formula & space group & theory & electric field gradient V$_{zz}$ at the K site [10²¹ V/m²] & η$_Q$(K) & nuclear quadrupole resonance frequency of ³⁹K [MHz] & ³⁹K QCC [MHz] \\
\hline
KGeIO$_6$ & P312, trigonal & r2SCAN & -2.75 & 0.00 & 2.00 & 4.00 \\